According to PBE0-D3(BJ)//ωB97X-D3(BJ), the gas-phase ligand exchange NbH3F2 + SiH4 → NbH4F + SiH3F (remark: not checked against measurements) has an enthalpy change from reactants to products at 298 K of 111.0 kJ/mol.
At the r2SCAN meta-GGA level, Sn_Zr in Zr (P6₃/mmc) (remark: not checked against measurements) shows a heat of solution of Sn from bulk tin of -1.42 eV.
According to RPBE on r2SCAN geometries, In_Ru in RuTi (Pm-3m) (Δμi ≤ 0 and vacancy E_f ≥ 0 as the only bounds on the rich limits, no limits from other compounds) (remark: not checked against measurements) has a heat of solution of bulk indium at the Ru-rich limit of 2.28 eV and a heat of solution of bulk indium at the Ti-rich limit of 0.80 eV.
At the r2SCAN-D4//ωB97X-D3(BJ) level, the gas-phase dissociative electron attachment e⁻ + TeMe(NiPr2) → Te(NiPr2) + CH3⁻ (remark: not checked against measurements) shows a thermochemical threshold at 0 K of 1.90 eV.
At the LAK ΔSCF on r2SCAN geometries level, an In atom (with a share of the trapped electrons; neighbours O at 2.25, 2.26, 2.28 and 2.28 Å; nearest metal Ga at 2.93 Å; 4.62 Å from the defect) at interstitial H (charge -1; as a hydroxyl; nearest metals Ga at 2.4 Å, In at 2.7 Å, Ga at 3.0 Å, Ga at 3.3 Å and Ga at 3.4 Å) in amorphous mixed oxide of indium, gallium and zinc in the atomic proportions 1:4:1 (remark: not checked against measurements; a learned potential made the glass; metals trap two of the electrons, and in HSE06 such forms are almost never as stable as charge +1; includes a lasting rearrangement of the glass; without the cell's charged background, about 0.2 eV higher per unit of positive charge) shows a core-electron binding energy shift ΔCEBE of In 3d from the In mean in the defect-free film of -0.15 eV.
According to r2SCAN meta-GGA, an O atom (bonded to 4 Zn at 1.94 to 2.16 Å) in amorphous oxide of Ga and Zn in the atomic ratio 1:5 (sample 3, generated by quenching, no defect introduced) (remark: such values missed their lab check; a learned potential made the glass) has a ¹⁷O quadrupole coupling C_Q (eQV_zz/h) of 2.05 MHz and an electric field gradient asymmetry parameter of 0.31.
According to r2SCAN+rVV10, the etch step (*Si)(*SiH)2Si(OCH3) + HCl(g) → (*Si)(*SiH)SiCl(OCH3) + *SiH2 (HCl breaking the Si-Si chain bond) on Si(110), with one H on each top Si atom (1.25 nm² cell) has a change Δp in the outward component of the cell's electric dipole moment from the starting surface to the activated complex of -0.54 e Å, a Hirshfeld partial charge on the reacting chlorine in the transition state of -0.27 e, a Hirshfeld partial charge on the reacting hydrogen in the transition state of -0.04 e and a dipole change Δμ per cell along the outward surface normal (adsorbed-product state minus starting surface) of -0.10 e Å.
At the PW6B95-D3(BJ)//ωB97X-D3(BJ) level, the gas-phase reaction VOCl₃ + HCOOH → VO(HCOO)Cl₂ + HCl (remark: the same calculation in ωB97M-V missed its lab check on activation energies) shows an enthalpy barrier at 298 K with respect to the free reactants on the singlet potential energy surface of 28.7 kJ/mol.
At the RPBE level, a single Ta adatom on Al(111) under 3% of biaxial compression (remark: the same calculation in r2SCAN+rVV10 missed its lab check on metal adatoms; the adatom is metastable, as it's lower once it enters or rearranges the surface) shows an Ead, free-atom reference (negative for exothermic adsorption) of -4.466 eV.
According to harmonic transition-state theory on RPBE//rev-vdW-DF2, the reaction CoH(PF3)4* → Co(PF3)4* + H* on Si-terminated CoSi2(111) precovered with 6.1 Si per nm² (1.49 nm² cell) (remark: the barrier may be too low, as DFT didn't follow the whole path; the reactant is unbound in this method, so this means little) has a log₁₀ of the forward rate constant kf (s⁻¹) at 200 °C of 7.5, a log₁₀ of the forward rate constant kf (s⁻¹) at 300 °C of 8.4 and a log₁₀ of the forward rate constant kf (s⁻¹) at 400 °C of 9.0.
At the TASK level, C_i point defect near the interface of a-HfO₂ on a-InGaZn₄O₇ (1.1 Å into the amorphous InGaZn4O7 from interface 2, bonded to 3 O at charge +4, bonded to 1 In + 2 O at charge 0) (remark: one site in one model; one charge is only metastable; includes a wider rearrangement of the stack; the defect moves or rebonds away from this site; not converged with the cell's size; its depth differs with its charge; the same calculation in HSE06 missed its lab check) shows an ε(+2/+1) − E_VBM, a-InGaZn₄O₇ of 3.50 eV.
At the transition-state theory on rev-vdW-DF2 level, one Pb atom adsorbed on the (0001) face of Ru whose fcc hollows are saturated with H (remark: the same calculation in r2SCAN+rVV10 missed its lab check on barriers; the prefactor is assumed, and may be tenfold off; only a scale, as the barrier is under 3 kT) shows a per-path rate constant for hopping in the lowest-barrier direction at 25 °C of 1.2e+12 s⁻¹, a per-path rate constant for hopping in the lowest-barrier direction at 100 °C of 2e+12 s⁻¹, a per-path rate constant for hopping in the lowest-barrier direction at 250 °C of 4.2e+12 s⁻¹ and a per-path rate constant for hopping in the lowest-barrier direction at 400 °C of 6.7e+12 s⁻¹.
At the HSE06 hybrid DFT level, Sb on Hf's site in HfZrO4 (Pc) (polar orthorhombic phase, Hf and Zr in alternate (001) planes, charge 0, spin 1/2, about C1 symmetry, nucleus: Sb with 6 O at 2.02 to 2.33 Å, part of the defect and with the most spin) (remark: this charge is never the stable one) shows a f-projected spin magnetization within the atom's PAW sphere of 0.002 electrons.
At the r2SCAN meta-GGA level, a Zn atom (bonded to 4 O; 2.56 Å from the defect) at interstitial H (charge +1; as a hydroxyl; nearest metals Zn at 2.3 Å, Zn at 2.6 Å, In at 2.7 Å, Ga at 2.7 Å and Zn at 2.7 Å) in amorphous InGaZnO₄ generated with a cooling rate of 270 K/ps (remark: such values missed their lab check; a learned potential made the glass; the sign means little, as η is near 1) shows a ⁶⁷Zn NMR quadrupolar coupling parameter C_Q of 43.8 MHz and an electric field gradient asymmetry parameter of 1.
At the r2SCAN+rVV10 level, a surface Au atom (bonded to 9 Au, and to Si of the adsorbate; 0.1 Å above the adsorbate-free surface's top heavy atom) beside the adsorbed product of the step SiH4 → SiH3* + H* on bare Au(111) (coverage 0.86 per nm²) (remark: the real surface's full reconstruction is left out; the product may have lower forms) shows a shortest Au-Au bond distance of 2.88 Å, a maximum bond distance r_max(Au–Au) of 2.98 Å and an Au–Si bond length to the adsorbate of 2.37 Å.
According to PBEsol on HSE06 geometries, B on Al's site next to Y on Al's site in wurtzite AlN (P63mc) (charge -1, spin 1/2, about Cs symmetry, nucleus: Al with 4 N at 1.89 to 1.92 Å, 3.13 Å from the atom with the most spin, mean of 2 alike) (remark: the isotropic part lacks core polarization) has an a_iso(²⁷Al) of 42.3 MHz and a ²⁷Al dipolar hyperfine coupling b (A∥ = a_iso + 2b) of 1.81 MHz.
At the PBEsol on r2SCAN geometries level, Ti on Pd's site in Pd2Si (P-62m) (the lowest of the inequivalent sites, rich limits set by the pure elements or spontaneous vacancies, ignoring other compounds) (remark: not checked against measurements) shows a heat of solution of bulk titanium at the Pd-rich limit of 0.18 eV and a heat of solution of bulk titanium at the Si-rich limit of -0.97 eV.
According to G0W0@ωB97X-D3(BJ)//ωB97X-D3(BJ), gaseous CuS (name: copper monosulfide) (remark: not checked against measurements) has a binding energy of occupied level 7 counted down from the HOMO, degenerate levels counted once of 11.5 eV, a binding energy of occupied level 8 counted down from the HOMO, degenerate levels counted once of 11.7 eV, a binding energy of occupied level 9 counted down from the HOMO, degenerate levels counted once of 11.7 eV, a binding energy of occupied level 10 counted down from the HOMO, degenerate levels counted once of 19.6 eV and a binding energy of occupied level 11 counted down from the HOMO, degenerate levels counted once of 20.7 eV.
According to r2SCAN+rVV10//rev-vdW-DF2, the reaction Al(N(CH3)2)2Cl* → Al(N(CH3)2)Cl* + N(CH3)2* on Al/Cu-terminated θ-CuAl2(101) (remark: this method puts whole depositions too far uphill) has an energy of reaction with all species adsorbed separately of 0.04 eV.
According to r2SCAN+rVV10 + harmonic transition-state theory on rescaled r2SCAN geometries and vibrations, interstitial bromine (Brᵢ) diffusion in CoAl (Pm-3m) (in 1 bar HBr + 1 bar H₂, dilute limit assumed, compound phases excluded) (remark: not checked against measurements; run without spin, though r2SCAN would give the crystal moments; the small cell strains the interstitial, raising its energy; the small cell strains the saddle, raising its energy) has a log10 permeability in atoms/(m·s) at 100 °C of -138.0, a log10 permeability in atoms/(m·s) at 400 °C of -69.0 and a log10 permeability in atoms/(m·s) at 800 °C of -36.9.
At the r2SCAN+rVV10 level, Zn-substituted wurtzite BeO (16.7% cation-site substitution) (unstressed, one Be₄₀Zn₈O₄₈ SQS, +P to −P along the lowest unconstrained path located, 48 f.u. switched) shows a volume per cation at the transition state of 15.37 Å3, a ratio of lattice constants c/a at the transition state of 1.637 and a calculated electronic band gap (at the transition state) of 5.13 eV.
According to r2SCAN+rVV10, niobium (110) surface, bare before adsorption, with 3.3 × 10¹⁴ Br atoms/cm² adsorbed (cell area 0.92 nm²) (remark: from a provisional projection) has an average ICOHP of the Br-Nb bonds for added Br coordinated to 3 Nb of -2.02 eV and a ⟨ICOBI⟩(Br–Nb), added Br, CN_Nb = 3 of 0.32.
According to r2SCAN+rVV10, the ligand transfer F* + CF3COOH → CF3COO* + HF, which hands CF3COO to a top La atom (originally bonded to 9 F) on LaF3(0001) (1.33 nm² cell) (remark: the saddle covers only part of the step; the saddle may be that of another motion) has a r(O-La) at the TS, bond formed of 2.58 Å, a r(H-F) at the TS, bond formed of 0.98 Å, a H-O separation at the saddle point (bond broken in the reaction) of 1.50 Å and a lower bound on ν‡, the imaginary frequency at the saddle point of 34 1/cm.
At the DD-RSH-CAM level, Asᵢ in ordered Sc₀.₁₂₅Al₀.₈₇₅N (Cm) (ordered alloy) (remark: a lower state may be missing; the guest may have taken a host atom's site; not converged with the cell's size; this method missed its lab check) shows a trap depth Ec − Et (−/3−) of 0.48 eV.
At the HSE06 on r2SCAN+rVV10 geometries level, polar orthorhombic (Pca21) HfO2 with Y on 6.25% of the cation sites and compensating vacancies on 1.56% of the O sites, with the dopants filling adjacent cation planes in turn, normal to the polar phase's c axis (stress-free, Hf30Y2O63 cell, uniform polarization reversal with oxygen crossing the cation planes, through Pbcm) shows a calculated electronic band gap (at the transition state) of 4.65 eV.
According to HSE06 hybrid DFT, Os on Si's site in 4H-SiC (P63mc) (4H polytype, charge -1, spin 1/2, on the hexagonal site of Si, about Cs symmetry, nucleus: Os with 4 C at 2.00 to 2.06 Å, part of the defect and with the most spin) (remark: transition-metal guests' couplings missed their lab check; the orbital term is left out, and may be large; the isotropic part lacks core polarization; in a test radical the isotropic part was over 25% off the all-electron value) has a dipolar hyperfine coupling constant T of ¹⁸⁹Os (A∥ = A_iso + 2T) of 82.4 MHz.
At the HSE06 on r2SCAN geometries level, an In atom (bonded to 5 O at 2.08 to 2.34 Å) in amorphous In-Zn oxide (In:Zn = 5:1) (defect-free, quenched sample 6) (remark: such values missed their lab check, which had only other elements; a learned potential made the glass) shows a ¹¹⁵In C_Q of 152 MHz.
According to r2SCAN+rVV10 on rescaled r2SCAN geometries, oxygen trapped by the carbon vacancy in NbC (Fm-3m) (remark: not checked against measurements) has a log10 of the vacancy concentration per host atom required to trap 50% of the O at 100 °C of -61.8, a log10 of the vacancy concentration per host atom required to trap 50% of the O at 400 °C of -33.8 and a log10 of the vacancy concentration per host atom required to trap 50% of the O at 800 °C of -20.7.
According to r2SCAN ΔSCF, a Ga atom (neighbours O at 1.81, 1.82 and 1.85 Å; H at 1.65 Å; nearest metal In at 3.21 Å; 1.65 Å from the defect) at an O vacancy holding one H (charge +1; as H on metal; the missing O was bonded to 2 In and 1 Ga; nearest metals Ga at 1.9 Å, In at 2.1 Å, In at 2.7 Å, In at 3.3 Å and In at 3.5 Å) in amorphous oxide of In and Ga in the atomic ratio 2:1 (remark: not checked against measurements; a learned potential made the glass; without the cell's charged background, about 0.2 eV higher per unit of positive charge) has a core-electron binding energy shift ΔCEBE of Ga 2p from the Ga mean in the defect-free film of 0.08 eV.
At the PBE0-D3(BJ)/SMD//B3LYP-D4 level, the aqueous cleavage of the Si-Si bond of SiH(SiH3)(OH)-SiH3 (a cluster model of silicon) by NH2O⁻ (3 further explicit waters, etchant at 1 mol/L, associative path) (remark: this method missed its lab check) shows an overall free-energy barrier ΔG‡ (25 °C, largest climb from the reactants or any earlier minimum) of 42.0 kJ/mol and a log₁₀(k_TST/s⁻¹) per bond (25 °C, [etchant] = 1 M) of 5.4.
At the r2SCAN meta-GGA level, Fe on Ti's site in Ti2AlC (P63/mmc) shows a q_Bader(Fe) of 0.40 e, a Fe site moment, m(Fe) of 2.57 Bohr magnetons, an Ω_rel of -5.6 Å3 and a shortest iron-carbon distance of 2.06 Å.
At the rev-vdW-DF2 level, the band of the wag of CH2 bonded to C and Ru (the higher in wavenumber of 2 such; one mode per cell) at the reacting site after the step O-H* + Ru(EtCp)(dmpd) → O-Ru(dmpd)* + EtCpH (dmpd = 2,4-dimethylpentadienyl) on α-cristobalite SiO₂(101) with a single-silanol density of 4.9 nm⁻² (simulation cell of 1.6 nm²) (remark: not checked against measurements; the product may have lower forms) shows an infrared intensity per cell for polarization perpendicular to the surface of 57 km/mol.